First-principles data

r2SCAN+rVV10 run on amorphous SiO2 with 4.1 OH/nm², band of the O-H stretch of hydrogen-bonded OH bonded to Si (one mode per cell) at the reacting site after the step O-H* + SiPh(OMe)3 → O-SiPh(OMe)2* + MeOH, 1.5 nm² per periodic cell (remark: one small patch, and a learned potential made the glass; the product may have lower forms) finished: avg. bond length (stretching bonds) = 0.977 Å, Cartesian harmonic force constant k coupling the two atoms along their bond = 42.0 eV/Å², H···O hydrogen-bond length = 1.79 Å
PBEsol run on Si(100)-(2×1)-H phase with all dimers doubly occupied as H–Si–Si–H, band of the Si-Si stretch of Si bonded to three C and Si (mixed with the motion of the slab's own bonds; one mode per cell) at the reacting site after the step Si-H* + SiMe3(NMe2) → Si-SiMe3* + HNMe2, 1.2 nm² per periodic cell (remark: the product may have lower forms) finished: avg. bond length (stretching bonds) = 2.382 Å